Calculated properties

compound  space group  system  theory  result
Ge4STe3  Cm  neutral S monovacancy (site 1 of 2), calculated in a cell of 32 atoms  HSE  mean radial displacement of the defect's first coordination shell (positive outward) -0.057 angstrom; largest displacement of a host atom 0.952 angstrom
Ag2HgGeSe2Te2  C2  -  r²SCAN  atomic volume 29.4 Å³/atom
(100) La2Sc2Sb2P surface  I4/mmm  slab thickness = 4.8 Å  PET-OMat-S (machine-learned potential)  surface energy per unit area 0.63 J m-2
Zn8SeTe7  Pmm2  -  GGA-PBEsol  E_onset (α = 10 μm⁻¹) 2.379 eV; R at 589 nm 31.58 %; index of refraction at 589 nm 3.546; index of refraction at 193 nm 1.399